| Crystal | Space group | Case | Functional | Remark | Theoretical band gap [eV] | expt. |
|---|---|---|---|---|---|---|
| monoclinic W2TiS5Te | Cm, monoclinic | (001) plane strained biaxially by +1%, remaining dimensions unchanged | HSE06+D3 | - | 0.72 | - |
| triclinic Au2Mo2O7 | P-1, triclinic | lattice parameters set to Ag2Mo2O7 values | PBE0-1/3 | doubtful: a control may not isolate what it is meant to, or may not be quite as described | 3.67 | - |
| FeCo2Ni2 | R3m | +0.75% biaxial strain in the (0001) plane | HSEsol | - | 0.00 | - |
| trigonal SrMn2F6 | P-31m, trigonal | - | HSE | - | 4.65 | - |
| monoclinic W2Pt4Ni3 | C2/m, monoclinic | +1.2% strain applied along the [100] axis | HSE | - | 0.00 | - |
| InSe | P63/mmc | started as wurtzite | optB86b-vdW | - | 0.00 | InSe (phase not stated): band gap = 1.26 eV (bulk) |
| As4SnS8 | F-43m | at 4.5 GPa | HSE | - | 1.45 | - |
| triclinic C16H4Cl4N4 | P-1, triclinic | under an applied pressure of 1 GPa | HSE12s | - | 2.24 | - |
| ilmenite-type zinc metatitanate | R-3, rhombohedral | - | HSE | - | 4.83 | band gap = 3.1 eV |
| monoclinic Hg5S2Se2Te | C2/m, monoclinic | - | HSE | - | 0.00 | - |
| TiMoSe2Te2 | C2/m | - | rev-vdW-DF2 | - | 0.00 | - |
| CsCl-type MnPd | - | (001) in-plane biaxial strain of +1.2% | GGA-PBEsol | not the ground state | 0.00 | unstrained MnPd (P4/mmm): band gap = 0 eV (metallic, no gap) |
| orthorhombic MgZn4O5 | Immm, orthorhombic | - | LDA | - | 1.30 | Zn0.8Mg0.2O (alloy, wurtzite, P63mc): optical gap = 3.75 eV (film, 300 K, nominal composition, Mg fraction 0.1725 by EDX, Tauc plot of absorption) |
| orthorhombic Cs3RbOI2 | Immm, orthorhombic | - | r²SCAN | - | 1.24 | - |
| rhombohedral ZnIn4P4Se | R3m, rhombohedral | (0001) in-plane biaxial strain of +2.4% | HSE | doubtful: the k-mesh, or the interpolation on it, may be too coarse | 1.17 | - |
| triclinic C46H44N6Se2 | P-1, triclinic | - | DD-RSH-CAM | - | 1.80 | - |